Simulation summary

Calculations on the (110) facet of BiAsSe [#62] (thickness t = 5.2 Å) with DFT-r2SCAN yield a surface energy of 0.3 J/m².

With DFT-r2SCAN, we obtain for the (11-20) facet of SrNiCuSi [#160] (thickness t = 6.1 Å) a surface energy of 1.2 J/m².

Calculations on the (010) facet of SrAu2SnSe4 [#23] (thickness t = 7.9 Å) with SOGGA (remark: doubtful: it includes the strain energy of another functional's geometry) yield a surface energy of 0.4 J/m².

With DFT (LDA), we obtain for the (11-20) facet of MoRhCo2 [#156] (thickness t = 8.0 Å) (remark: doubtful: it includes the strain energy of another functional's geometry) a surface energy of 3.0 J/m².

With HSEsol, we obtain for the (11-20) facet of V4InAlC2 [#187] (thickness t = 4.4 Å) (remark: doubtful: it includes the strain energy of another functional's geometry) a surface energy of 2.5 J/m².

Calculations on the (100) facet of LaPt2Ge [#62] (thickness t = 11.4 Å) with DFT-PBEsol yield a surface energy of 1.5 J/m².

With DFT-PBEsol, we obtain for the (11-20) surface of Cd3Zn2Se2Te3 [R3m] (6.5 Å film) a surface energy of 0.3 J/m².

With BEEF-vdW, we obtain for the (10-11) facet of Pd4Ag [#166] (thickness t = 4.8 Å) (remark: doubtful: it includes the strain energy of another functional's geometry) a surface energy of 1.4 J/m².

With r2SCAN+D3(BJ)-ATM, we obtain for the (100) surface of SrScAs [P4/nmm] (14.9 Å film) a surface energy of 1.0 J/m².

With SevenNet-l3i5 (machine-learned potential), we obtain for the (010) facet of CsI2Br (cesium bromodiiodide) [#62] (thickness t = 13.1 Å) a surface energy of 0.0 J/m².

Calculations on the (110) surface of W6Ag [C2/m] (8.1 Å film) with EAM (force field) yield a surface energy of 2.8 J/m².

With DFT-r2SCAN, we obtain for the (010) surface of CaMg5Cu2 [Immm] (8.2 Å film) a surface energy of 0.8 J/m².

Calculations on the (0001) facet of Sr3MnN3 [#176] (thickness t = 7.8 Å) with vdW-DF (remark: doubtful: it includes the strain energy of another functional's geometry) yield a surface energy of 0.7 J/m².

With r2SCAN+rVV10, we obtain for the (110) facet of MoCu [#123] (thickness t = 7.2 Å) (remark: doubtful: it includes the strain energy of another functional's geometry) a surface energy of 2.6 J/m².

With r2SCAN+SOC, we obtain for the (100) facet of MgAuZn2 [#119] (thickness t = 10.1 Å) (remark: doubtful: it includes the strain energy of another functional's geometry) a surface energy of 1.0 J/m².

Calculations on the (100) facet of YbFe4Ge2 [#136] (thickness t = 10.6 Å) with rMS-RPBEl (remark: doubtful: it includes the strain energy of another functional's geometry) yield a surface energy of 1.5 J/m².